We ran r2SCAN on Sr3Al2SbO9 (space group P-3m1) and found that its EFG tensor eigenvalue Vzz for Al is 0.06 ×10²¹ V/m², its EFG asymmetry parameter η at the Al site is 0.00, its unsigned quadrupole coupling constant (QCC) of Al is 0.222 MHz, its Al NQR frequency ν_NQR (highest line) is 0.067 MHz, its EFG tensor eigenvalue Vzz for Sb is -0.62 ×10²¹ V/m² and its EFG asymmetry parameter η at the Sb site is 0.00. We ran r2SCAN on Ca₆Pd₅ (space group Immm, No. 71) and found that its Fermi-level DOS projected onto Ca 3d orbitals (per eV per Ca atom) is 0.31 and its Fermi-level DOS projected onto Pd 4d orbitals (per eV per Pd atom) is 0.097. When C₂₀H₁₆N₄O₁₆Pr₂ (space group P1̄, No. 2) is calculated with r²SCAN+rVV10, the 11 component of the elastic stiffness tensor in Voigt notation is 80.8 GPa, the 12 component of the elastic stiffness tensor in Voigt notation is 31.6 GPa, the 13 component of the elastic stiffness tensor in Voigt notation is 34.3 GPa, the 22 component of the elastic stiffness tensor in Voigt notation is 40.7 GPa, the 23 component of the elastic stiffness tensor in Voigt notation is 30.8 GPa and the 33 component of the elastic stiffness tensor in Voigt notation is 77.7 GPa. We ran r2SCAN on Ba₃GaGe₂In (space group Imm2, No. 44) and found that its real dielectric function ε1(633 nm) is 9.2 and its ε″(633 nm) is 15. We ran r2SCAN on AlLa₂ (space group P6̄2m, No. 189) and found that its average QTAIM charge of La is 0.86 e and its average QTAIM charge of Al is -1.71 e. When Pd5Zn3 (space group Cmmm) is calculated with r2SCAN, the Pd 4d electron count per atom (filled states) is 9.5, the mean energy of the filled palladium 4d states measured from the Fermi level is -2.74 eV, the Zn 3d electron count per atom (filled states) is 10 and the mean energy of the filled zinc 3d states measured from the Fermi level is -7.12 eV. We ran r²SCAN+rVV10 on C₁₀H₁₁Cl₂N₃Pd (space group P1̄, No. 2) and found that its n-type DOS effective mass is 8.6 m0, its effective density of states in the conduction band at 300 K is 6.3e+20 cm⁻³, its energy separation between the two lowest conduction bands is 0.00 eV, its hole effective mass is 7.0 m0, its valence-band density-of-states effective mass is 7.0 m0 and its effective DOS Nv (T = 300 K) is 4.7e+20 cm⁻³. We ran r2SCAN on O₁₄Rb₃V₅ (space group P31m, No. 157) and found that its EFG tensor eigenvalue Vzz for Rb is -2.96 ×10²¹ V/m², its EFG asymmetry parameter η at the Rb site is 0.78, its unsigned quadrupole coupling constant (QCC) of Rb is 9.56 MHz and its Rb NQR frequency ν_NQR (highest line) is 5.24 MHz. We ran r2SCAN on Al₂AuSc (space group Cmcm, No. 63) and found that its interband contribution to ε2 at 0.5 eV is 52, its interband contribution to ε2 at 0.75 eV is 34, its interband contribution to ε2 at 1 eV is 26, its interband contribution to ε2 at 1.25 eV is 20, its interband contribution to ε2 at 1.5 eV is 20 and its interband contribution to ε2 at 2 eV is 20. When LiRbSe₂Tl (space group C2/m, No. 12) is calculated with r²SCAN+rVV10, the L* is 49, the a* value is 17, the b* (CIELAB color) is -4 and the colour coordinate C* (CIELAB) is 17. When Ga2TeS2 (space group Cc) is calculated with r²SCAN+rVV10, the formation enthalpy is -0.63 eV per atom. We ran r²SCAN+rVV10 shifted to the HSE06 gap on AlBiGa₂Se₆ (space group C2/c, No. 15) and found that its computed excess of the optical onset over the energy gap is 0.20 eV, its absorption threshold for vertical transitions at α = 10 μm⁻¹ is 3.04 eV, its α_dir(589 nm) is 0.00 per μm and its ideal PCE at 0.5 μm absorber thickness (direct transitions only) is 13.1 %. We ran r2SCAN on CsGaH₂ (space group Pnma, No. 62) and found that its electron effective mass me* along the b direction is 0.46 m0, its electron effective mass along c is 0.58 m0 and its electron effective mass me* along the a direction is 1.1 m0. We ran r²SCAN+U on SrLaCrSnO6 (space group Pc) and found that its shear modulus of elasticity is 87.9 GPa, its elastic modulus (E) is 226 GPa, its negative ratio of transverse to axial strain is 0.28, its volumetric mass density is 6.51 g/cm³, its bulk modulus (K) is 173 GPa and its universal elastic anisotropy index is 0.04. We ran r2SCAN on Pd₄ScSn₃Sr₂ (space group P4̄m2, No. 115) and found that its Sn 5p electron count per atom (filled states) is 3.1 and its mean energy of the filled tin 5p states measured from the Fermi level is -2.60 eV. We ran r2SCAN on Pt₁₂Sc₃V (space group P4/mmm, No. 123) and found that its abs(m_spin) on V (SOC) is 1.31 μ_B. We ran r²SCAN+rVV10 on BiCaCl₆Fr (space group P312, No. 149) and found that its hull distance is 41 meV/atom, its volumetric mass density is 3.39 g/cm³ and its ΔEf with SOC is -1.948 eV per atom. When CaSc2Co9 (space group R-3m) is calculated with r2SCAN, the ρ × λ (worst axis) is 17.8 ×10⁻¹⁶ Ω m² and the transport spin polarization is 62 %. When Na₄O₅Sb (space group I4, No. 79) is calculated with r2SCAN, the total ms (with SOC) is 1.00 μB per formula unit. We ran r2SCAN on PdAu3Al (space group C2/m) and found that its K0 is 145 GPa. We ran r²SCAN+U shifted to the HSE06 gap on Mg2HfVO6 (space group P1) and found that its refractive index at 589 nm at 47° to the c axis is 2.05, its n (λ = 589 nm, E at 23° to b) is 2.08 and its index of refraction at 589 nm along a principal axis tilted 16° from a is 2.13. When V5O9 (space group P1) is calculated with r²SCAN+U, the 45 component of the elastic stiffness tensor in Voigt notation is -0.3 GPa, the 46 component of the elastic stiffness tensor in Voigt notation is 12.7 GPa and the 56 component of the elastic stiffness tensor in Voigt notation is 14.9 GPa. We ran r2SCAN on CaNiSn3 (space group Cmmm) and found that its 11 component of the elastic stiffness tensor in Voigt notation is 127 GPa, its 12 component of the elastic stiffness tensor in Voigt notation is 51.0 GPa, its 13 component of the elastic stiffness tensor in Voigt notation is 24.2 GPa, its 22 component of the elastic stiffness tensor in Voigt notation is 150 GPa, its 23 component of the elastic stiffness tensor in Voigt notation is 37.0 GPa and its 33 component of the elastic stiffness tensor in Voigt notation is 110 GPa. When FeIr₂Rh (space group P4/mmm, No. 123) is calculated with r2SCAN, the real dielectric function ε1(633 nm) is -22 and the ε″(633 nm) is 40.